Task: estimate the MACE-MPA-0 (machine-learned potential) result for Ti2NbIn (P4/mmm).
Answer: compression modulus 118 GPa

Task: estimate the DFT (r2SCAN) result for Ca2CuN2 (I4/mmm).
Answer: lattice parameter a 3.531 Å and unit-cell edge length c 12.28 Å

Q: What does HSE06+D3(BJ) give for Ta2PTe7I2 (P1) (far pair) (remark: doubtful: it includes the strain energy of another functional's geometry)?
A: The energy of the pair relative to the two isolated defects is -0.590 eV.

Task: estimate the DFT (r2SCAN) result for silicon incorporated on the arsenic sublattice (9-fold site) in As4 Rh6 Sr1 (P-6m2, No. 187) (1/12 substitution).
Answer: energy of substitution -1.2 eV

Q: What does hybrid DFT (HSE06) give for zinc telluride?
A: The calculated largest spacing between adjacent energy levels near the Fermi level is 2.222 eV and the calculated highest occupied to lowest unoccupied eigenvalue gap is 2.222 eV.
Experimentally, ZnTe (F-43m) has a band gap of 2.3 eV (300 K).

Q: What does BEEF-vdW give for strontium incorporated on the barium sublattice in Ba1 Rh2 Zn2 (I4/mmm, No. 139) (1/5 substitution) (remark: doubtful: it includes the strain energy of another functional's geometry)?
A: The energy of substitution is 0.0 eV.

Q: What does DFT (PBEsol) give for Au1 Ir2 Mg3 Y3 (P-62m, No. 189)?
A: The minimum optical phonon frequency ω_min at the Γ point (imaginary modes negative) is 78.26 cm⁻¹.

Q: What does OFR2 give for indium incorporated on the zirconium sublattice in zirconium disilicide (C2/c, No. 15) (1/10 substitution) (remark: doubtful: it includes the strain energy of another functional's geometry)?
A: The energy of substitution is 4.9 eV.